DFT results

C10H8AgClN2 (space group C2/c), holes
functional: r²SCAN with spin–orbit coupling
absolute Seebeck coefficient S(T = 600 K) at doping level N = 1e+18 cm⁻³: 748 μV K⁻¹
absolute Seebeck coefficient S(T = 600 K) at doping level N = 1e+19 cm⁻³: 549 μV K⁻¹
absolute Seebeck coefficient S(T = 600 K) at doping level N = 1e+20 cm⁻³: 350 μV K⁻¹
absolute Seebeck coefficient S(T = 600 K) at doping level N = 1e+21 cm⁻³: 145 μV K⁻¹

mazorite (Ba3(PO4)2), valence-band holes
functional: r²SCAN with spin–orbit coupling
absolute Seebeck coefficient S(T = 600 K) at doping level N = 1e+18 cm⁻³: 792 μV K⁻¹
absolute Seebeck coefficient S(T = 600 K) at doping level N = 1e+19 cm⁻³: 594 μV K⁻¹
absolute Seebeck coefficient S(T = 600 K) at doping level N = 1e+20 cm⁻³: 396 μV K⁻¹
absolute Seebeck coefficient S(T = 600 K) at doping level N = 1e+21 cm⁻³: 207 μV K⁻¹

CsAgBr2 (space group Cmcm), electrons
functional: r²SCAN with spin–orbit coupling
absolute Seebeck coefficient S(T = 600 K) at doping level N = 1e+18 cm⁻³: -444 μV K⁻¹
absolute Seebeck coefficient S(T = 600 K) at doping level N = 1e+19 cm⁻³: -251 μV K⁻¹
absolute Seebeck coefficient S(T = 600 K) at doping level N = 1e+20 cm⁻³: -92 μV K⁻¹

tetragonal KN3 (space group I4/mcm), valence-band holes
functional: r²SCAN with spin–orbit coupling
absolute Seebeck coefficient S(T = 600 K) at doping level N = 1e+18 cm⁻³: 723 μV K⁻¹
absolute Seebeck coefficient S(T = 600 K) at doping level N = 1e+19 cm⁻³: 525 μV K⁻¹
absolute Seebeck coefficient S(T = 600 K) at doping level N = 1e+20 cm⁻³: 330 μV K⁻¹
absolute Seebeck coefficient S(T = 600 K) at doping level N = 1e+21 cm⁻³: 154 μV K⁻¹